Simulation summary

Within r2SCAN+U+rVV10, Cs2RbMn2Cl7 in I4/mmm is found to have an electron density of states mass of 3.4 m_e, an effective density of conduction states at 300 K of 1.6e+20 per cm³, a distance to the next conduction band of its spin of 0.00 eV, a hole mass of 7.2 m_e, a hole density of states mass of 8.5 m_e and an effective density of valence states at 300 K of 6.2e+20 per cm³. Within r2SCAN+U, Sr2FeAuO6 in C2/m is found to have an electron density of states mass of 1.0 m_e, an effective density of conduction states at 300 K of 2.6e+19 per cm³, a distance to the next conduction band of its spin of 0.73 eV, a hole mass of 2.2 m_e, a hole density of states mass of 2.9 m_e and an effective density of valence states at 300 K of 1.2e+20 per cm³. NaSrInCl6 in P-31c was studied in r2SCAN+rVV10, where its electron density of states mass equals 0.78 m_e, its effective density of conduction states at 300 K equals 1.7e+19 per cm³, its distance to the next conduction band equals 0.31 eV, its hole mass equals 3.7 m_e, its hole density of states mass equals 7.2 m_e and its effective density of valence states at 300 K equals 4.8e+20 per cm³. Within r2SCAN, Na4InIr3S8 in R-3m is found to have an electron density of states mass of 1.1 m_e, an effective density of conduction states at 300 K of 3e+19 per cm³, a distance to the next conduction band of 0.09 eV, a hole mass of 1.8 m_e, a hole density of states mass of 4.4 m_e and an effective density of valence states at 300 K of 2.3e+20 per cm³. Mg3FeAl12Si4O24(BO3)4 in Pm was studied in r2SCAN+U, where its electron density of states mass equals 1.1 m_e, its effective density of conduction states at 300 K equals 2.9e+19 per cm³, its distance to the next conduction band of its spin equals 0.24 eV, its hole density of states mass equals 15 m_e, its effective density of valence states at 300 K equals 1.5e+21 per cm³ and its distance to the next valence band of its spin equals 1.13 eV. Within r2SCAN+U, Na4Mn2(P2O7)F6 in P2/c is found to have an electron density of states mass of 17 m_e, an effective density of conduction states at 300 K of 1.8e+21 per cm³, a distance to the next conduction band of its spin of 0.00 eV, a distance to the conduction bottom of the other spin of 0.27 eV, a hole mass of 30 m_e and a hole density of states mass of 14 m_e. K3CdB5O10 in P21/c was studied in r2SCAN, where its electron density of states mass equals 0.60 m_e, its effective density of conduction states at 300 K equals 1.2e+19 per cm³, its distance to the next conduction band equals 0.15 eV, its hole mass equals 13 m_e, its hole density of states mass equals 9.6 m_e and its effective density of valence states at 300 K equals 7.4e+20 per cm³. TlAgCeCl6 in P-31c was studied in r2SCAN+rVV10, where its electron density of states mass equals 42 m_e, its effective density of conduction states at 300 K equals 6.9e+21 per cm³, its distance to the next conduction band equals 0.00 eV, its hole mass equals 2.2 m_e, its hole density of states mass equals 3.2 m_e and its effective density of valence states at 300 K equals 1.4e+20 per cm³.